Within HSE06, Sc6AlN7 in I4/mmm is found to have an energy of formation of -1.93 eV/atom. BaCdP2O7 in P-1 was studied in r2SCAN, where its theoretical widest gap near the Fermi level equals 4.523 eV and its theoretical gap between filled and empty levels equals 4.523 eV. TiTa2Ge3Si3(001) in C2 (13.3 Å thin film) was studied in LDA, where its work function equals 4.51 eV. Within r2SCAN, a neutral K vacancy defect (Vac_{K}) in KNa2Ag3P2 in R-3m (periodic cell with 32 atoms) is found to have a mean outward shift of the defect site's first shell of neighbours of -0.125 Å and a largest shift of a host atom of 0.455 Å. LiYCu2P2(10-10) in P-3m1 (6.8 Å thin film) was studied in r2SCAN, where its surface energy equals 1.59 J/m2. The (110) surface of Ca4Mg in I4/m (6.8 Å film) was studied in r2SCAN, where its work function equals 2.93 eV. Within PBEsol, HfFeNiSi2 in I-4m2 is found to have a lowest optical phonon at the zone centre (negative if imaginary) of 138.2 cm⁻¹. A neutral Sc vacancy (site 2 of 3) in YSc6InN8 in P4/mmm (32-atom cell) was studied in r2SCAN (remark: doubtful: the moment doesn't fit the electron count, so bands are partly filled on this k-mesh), where its theoretical widest gap near the Fermi level equals 0.673 eV and its theoretical gap between filled and empty levels equals 0.000 eV. Within r2SCAN, Ag2Cd3HgAl2S8 in Pm is found to have an energy of formation of -0.72 eV/atom. A neutral Cu-on-Y antisite in Mg3Y3CuGe2 in P-62m (27-atom cell) was studied in r2SCAN, where its mean outward shift of the defect site's first shell of neighbours equals -0.036 Å and its largest shift of a host atom equals 0.187 Å. Within HISS+SOC, the (110) surface of La2Ni3Si2 in C2/m (10.4 Å film) (remark: doubtful: it includes the strain energy of another functional's geometry) is found to have a surface energy of 1.35 J/m2. Within PET-MAD-S 1.6 (machine-learned potential), In4SbSe3 in I4/mmm is found to have a bulk modulus of 56 GPa.